Computed values

compound; system; method; remark; shortest Ta-Rh distance [Å]; Bader charge of the Ta solute [e]; expansion normal to the boundary, relative to the clean one [Å]
Ta-decorated Σ3(112)/[1-10] STGB in fcc-Rh; on Rh sites, solute coverage 1.41 atoms/nm²; r²SCAN; the solute's site lies off the boundary plane; 2.66; 1.62; 0.02